First-principles data

epsilon-TiH2 (I4/mmm), O substituting for H, 25% O by r2SCAN → lattice constant a 3.221 Å, lattice constant c 4.592 Å, mean distance from the doped site to its 10 nearest neighbours 2.169 Å, change in volume per atom 11.50 %
O2 Sc2 Se1 (I4/mmm) by PBEsol → lattice constant a 3.584 Å, lattice constant c 11.22 Å
t-tellurium by PBE → lattice constant a 4.490 Å, lattice constant c 5.961 Å, density 6.107 g/cm³, mean distance to the nearest neighbour 2.902 Å, shortest distance between two atoms 2.902 Å [experimental value: a = 4.457, c = 5.929 Å (selenium type, hexagonal), density = 6.2 g/cm³ (trigonal, 298 K)]
GaAl3N4 (P3m1), Fe substituting for Ga, 1 in 4 by PBEsol → lattice constant a 3.130 Å, lattice constant c 10.09 Å, mean distance from the doped site to its 4 nearest neighbours 1.946 Å, change in volume per atom 0.086 %
W (Im-3m), Nb substituting for W, 12.5% Nb by r2SCAN → lattice constant a 3.183 Å, mean distance from the doped site to its 8 nearest neighbours 2.757 Å, change in volume per atom 1.388 %
tungsten molybdenum sulfide W3MoS8 (Pmm2) by r²SCAN+D3(BJ) → lattice constant a 3.169 Å, lattice constant b 12.37 Å, lattice constant c 5.490 Å
lithium scandium sulfide LiScS2 (P3m1) by PBE+D3(BJ) → lattice constant a 3.922 Å, lattice constant c 18.30 Å
indium gallium arsenide In2GaAs3 (P3m1) by PBE → lattice constant a 4.259 Å, lattice constant c 21.10 Å
TiAl2 intermetallic (P21/m) by PBEsol → lattice constant a 3.934 Å, lattice constant b 3.758 Å, lattice constant c 6.718 Å, density 3.561 g/cm³, mean distance to the nearest neighbour 2.721 Å, mean distance from Al to its 8 nearest neighbours 2.779 Å [experimental value: TiAl2 (I41/amd): density = 3.512 g/cm³ (X-ray density)]
Zr2N (P42/mnm) by PBEsol → lattice constant a 5.370 Å, lattice constant c 3.274 Å, density 6.909 g/cm³, mean distance to the nearest neighbour 2.250 Å, shortest distance between two atoms 2.250 Å
Ga4 S1 Se1 Te2 (P3m1), Ge_Ga (site 1 of 4), 1 in 16 by PBE+D3(BJ) → lattice constant a 3.907 Å, lattice constant c 16.01 Å, mean distance from the doped site to its 4 nearest neighbours 2.618 Å, change in volume per atom 0.134 %
NaI (Fm-3m) by PBEsol → lattice constant a 6.407 Å [experimental value: a = 6.46 Å (300 K)]
S7 Se1 W4 (P3m1), Bi_S (site 7 of 7), 1 in 21 by r²SCAN+D3(BJ) → lattice constant a 3.189 Å, lattice constant c 25.45 Å, mean distance from the doped site to its 3 nearest neighbours 2.886 Å, change in volume per atom 2.245 %
Mg2BeCd2Te5 (Cm), Sb substituting for Te (site 3 of 5), 1 in 15 by r2SCAN → lattice constant a 7.712 Å, lattice constant b 4.455 Å, lattice constant c 18.84 Å, mean distance from the doped site to its 4 nearest neighbours 2.750 Å, change in volume per atom -0.140 %
Ga2 Se1 Te1 (R3m), Bi_Te, under -1.2% of biaxial strain in the (0001) plane (on the ordered crystal's own axes), 14.3% Bi by rev-vdW-DF2 → lattice constant a 3.913 Å, lattice constant c 24.68 Å, mean distance from the doped site to its 3 nearest neighbours 2.697 Å, change in volume per atom -0.535 %
L10 AuCu, Ag_Cu, 12.5% Ag by PBEsol → lattice constant a 2.817 Å, lattice constant c 3.649 Å, mean distance from the doped site to its 12 nearest neighbours 2.771 Å, change in volume per atom 2.298 %